First-principles data

r²SCAN+rVV10 predicts that bis(ethylcyclopentadienyl)ruthenium adsorbed on clean a-HfO$_{2}$ surface (1.19 nm² periodic slab model) (remark: crowded by its periodic images; one patch of a glass that a learned potential made) has a shortest distance from the molecule's C to the surface's Hf of 2.60 Å and a net Bader charge of the adsorbed molecule of 0.08 e.